Calculated properties

We ran r2SCAN on HoPd2Ge (#62) and found that its B0 is 131 GPa.
When Y2Ni2Ga3 (C2/m) is calculated with r2SCAN, the B0 is 101 GPa.
When Co2VSe4 (#12) is calculated with r2SCAN, the B0 is 89 GPa.
We ran r2SCAN on Sr3Cu2Au4 (#12) and found that its B0 is 58 GPa.
When Sr6AsP2N (#14) is calculated with r²SCAN+rVV10, the B0 is 44 GPa.
When CaPd3In2 (#194) is calculated with r2SCAN, the B0 is 91 GPa.
When L10 VIr is calculated with r2SCAN, the B0 is 275 GPa.
We ran r2SCAN on Mn5Ga3Ge2 (#63) and found that its B0 is 62 GPa.
When Mg2ZnAl9 (#123) is calculated with r2SCAN, the B0 is 79 GPa.
We ran r2SCAN on Ba2Pt2In3Sn (Cm) and found that its B0 is 54 GPa.
As measured, CuAlS2 (chalcopyrite, I-42d) has a bulk modulus of 94 GPa. When CuAu-ordered copper aluminium disulphide is calculated with r2SCAN, the B0 is 90 GPa.
When Zr2Ge (#189) is calculated with r2SCAN, the B0 is 127 GPa.
We ran r2SCAN on SrRhPdSn2 (P4/nmm) and found that its B0 is 89 GPa.
When BiF4 (#141) is calculated with r2SCAN, the B0 is 54 GPa.
We ran r2SCAN on K2MnH9 (P-62m) and found that its B0 is 21 GPa.
When Sr4Al5 (#194) is calculated with r2SCAN, the B0 is 37 GPa.
We ran r2SCAN on ZrCoIrIn (#216) and found that its B0 is 174 GPa.
We ran r2SCAN on TiTa2Fe8Al (#156) and found that its B0 is 163 GPa.
We ran r²SCAN+rVV10 on MgAl2Te2Se2 (#5) and found that its B0 is 36 GPa.
When PdAg3 (Pm-3m) is calculated with r2SCAN, the B0 is 121 GPa.
When Ba2InO3Cl (#129) is calculated with r2SCAN, the B0 is 72 GPa.
We ran r2SCAN on La2Ni16Al (#160) and found that its B0 is 154 GPa.
We ran r²SCAN+rVV10 on SrAg2GeTe4 (#23) and found that its B0 is 34 GPa.
When TiV2Pt (Ama2) is calculated with r2SCAN, the B0 is 190 GPa.